Calculated properties

Q: What does DFT-r2SCAN give for Ce2PH2Cl (No. 164)?
A: The energy above hull (E_hull) is 11 meV/atom.

Task: estimate the r2SCAN+SOC result for BaMn2Ga9 (P6/mmm).
Answer: μ_orb of Mn (spins ∥ c) 0.013 Bohr magnetons and Mn orbital moment for magnetization along the a axis 0.018 Bohr magnetons

Q: What does DFT-r2SCAN give for SrVTeO6 (No. 149)?
A: The Sr root mean square displacement (1D RMSD) at 0 K is 0.043 Å, the V root mean square displacement (1D RMSD) at 0 K is 0.040 Å, the Te root mean square displacement (1D RMSD) at 0 K is 0.032 Å and the O root mean square displacement (1D RMSD) at 0 K is 0.057 Å.

Q: What does r2SCAN+SOC give for Ca2CrF8 (No. 2)?
A: The magneto-crystalline anisotropy energy density K_MCA is 0.14 MJ/m³ and the MAE is 0.13 meV per magnetic atom.

Q: What does r2SCAN+SOC give for Co4Pd3 (No. 139)?
A: The magneto-crystalline anisotropy energy density K_MCA is 0.78 MJ/m³, the MAE is 0.11 meV per magnetic atom, the anisotropy field is 1.7 T, the hardness parameter κ is 0.87 and the theoretical limit of the magnetic energy product (BH)_max is 259 kJ/m³.

Task: estimate the r2SCAN+SOC result for TiCoIrGa (No. 216).
Answer: magneto-crystalline anisotropy energy density K_MCA 0.36 MJ/m³ and MAE 0.12 meV per magnetic atom

Task: estimate the DFT-r2SCAN result for Tb2Cu(SO4)2(OH)4 (No. 14) (at 300 K).
Answer: lattice thermal conductivity κl in the b direction 2.5 W/(m K) and lattice thermal conductivity along [001] 2.7 W/(m K)

Task: estimate the r2SCAN with HSE06 band edges result for Al on Sn's site in RbSn2(PO4)3 (R-3) (site 6c at 0 0 0.15, in the growth that favours it most) (remark: further charges may be stable).
Answer: defect formation energy E^f for a mid-gap Fermi level 0.72 eV

Task: estimate the rev-vdW-DF2 result for Bi4GeTe7 (No. 164).
Answer: calculated smallest direct band-gap energy Eg,dir 0.47 eV
Measurements on it find a band gap of 0.21 eV (electrical resistivity).

Task: estimate the r2SCAN+SOC result for CaIrIn4 (No. 51) (remark: The undoped crystal's own electrons and holes change the coefficient by 10 μV/K or more up to 10²¹ per cm³ at 300 K, up to 10²¹ at 600 K and up to 10²¹ at 900 K, and the second set's often at heavier doping and lower temperature too. Those values hang on the overlap, and on giving electrons and holes the same relaxation time. HSE06 gives these bands no gap).
Answer: a-axis Seebeck coefficient αa (undoped, T = 300 K) 0 μV/K, a-axis Seebeck coefficient αa (undoped, T = 600 K) 5 μV/K, a-axis Seebeck coefficient αa (undoped, T = 900 K) 9 μV/K, Sb (undoped, 300 K) 2 μV/K, Sb (undoped, 600 K) 3 μV/K and Sb (undoped, 900 K) 5 μV/K

Q: What does r2SCAN+U give for CaMn2AsO4 (No. 5)?
A: The oxygen 2p occupation number per atom is 5.2 and the occupied O 2p band centre relative to the VBM is -4.44 eV.

Q: What does DFT-r2SCAN give for gold-197 Mössbauer spectra of NbAuZn (No. 107)?
A: The quadrupole splitting (QS) at the Au site is -0.82 mm/s, the Vzz(Au) is -7.75 ×10²¹ V/m² and the EFG asymmetry (Au) is 0.00.

Task: estimate the DFT-r2SCAN result for amorphous Al0.8Si0.2N1.07 on monolayer WSe2 (remark: a learned potential made the glass; this method failed its lab check).
Answer: dielectric film density 3.137 g cm⁻³ and gate dielectric optical permittivity ε_opt 4.447

Task: estimate the r2SCAN with HSE06 band edges result for a lanthanum dopant on a barium site in Ba2ZnSi2O7 (No. 15) (in the growth that favours it most) (remark: further charges may be stable).
Answer: formation energy at the VBM for charge state +1 -2.96 eV

Q: What does r2SCAN with HSE06 band edges give for F on O's site in LiNbO2 (P63/mmc) (remark: further charges may be stable)?
A: The zero-phonon energy for hole capture at a centre of charge 0 is 1.45 eV, the classical barrier height Eb for nonradiative h⁺ capture at q = 0 is 0.25 eV and the emission peak energy for radiative hole capture in charge state 0 is 0.81 eV.

Task: estimate the r2SCAN shifted to the HSE06 gap result for Lu5Re2O12 (No. 12).
Answer: E_onset (direct absorption, α = 10/μm) 0.74 eV and direct optical absorption coefficient α at λ = 589 nm 5.0 per μm

Task: estimate the DFT-r2SCAN result for amorphous Sc0.9B0.1O1.5 on 4H-SiC (remark: a learned potential made the glass).
Answer: dielectric film density 3.549 g cm⁻³ and gate dielectric optical permittivity ε_opt 4.021

Task: estimate the DFT-r2SCAN result for SrFeN2 (No. 14).
Answer: enthalpy of formation -0.56 eV atom⁻¹

Q: What does r2SCAN+SOC give for Zr2Fe3Al (No. 166)?
A: The μ_orb of Zr (spins ∥ c) is -0.016 Bohr magnetons, the μ_orb of Fe (spins ∥ c) is 0.049 Bohr magnetons, the Zr orbital moment for magnetization along the a axis is -0.008 Bohr magnetons and the Fe orbital moment for magnetization along the a axis is 0.046 Bohr magnetons.

Q: What does DFT-r2SCAN give for Zr3Rh2IrZn3 (No. 189)?
A: The Ranganathan–Ostoja-Starzewski anisotropy index is 2.1.

Q: What does DFT-r2SCAN give for Ba8CaAu4 (C2/m)?
A: The Vzz(Ca) is -0.56 ×10²¹ V/m² and the EFG asymmetry (Ca) is 0.53.

Task: estimate the DD-RSH-CAM result for interstitial H in NdCuS2 (P21/c) (remark: 4f levels left out).
Answer: (+/-) CTL above the VBM 1.41 eV and (+/-) CTL below the CBM 0.92 eV

Q: What does DFT-r2SCAN give for Ti4Cu2Ga5 (No. 10)?
A: The Ranganathan–Ostoja-Starzewski anisotropy index is 0.16.

Task: estimate the r2SCAN with HSE06 band edges result for a vanadium dopant on a samarium site in RbSmO2 (No. 166) (remark: further charges may be stable).
Answer: zero-phonon energy for hole capture at a centre of charge +1 2.69 eV, Franck–Condon relaxation energy on hole trapping by the +1 charge state 1.09 eV, mean energy of the phonons coupled to hole capture by a centre of charge +1 61 meV, lower limit on the Huang–Rhys factor for hole capture by a center of charge +1 17.9, classical barrier height Eb for nonradiative h⁺ capture at q = +1 0.59 eV and emission peak energy for radiative hole capture in charge state +1 1.60 eV